MgS2O7 in P212121 | r2SCAN meta-GGA | net magnetization: 0.00 μB per atom
HfFe2N3 in P-3m1 | r2SCAN meta-GGA | net magnetization: 0.00 μB per atom
Ca4ScSbSe4 in I4/m | vdW-DF3-opt2 | net magnetization: 0.00 μB per atom
GaFe4N5 in I-4 | r2SCAN meta-GGA | net magnetization: 0.00 μB per atom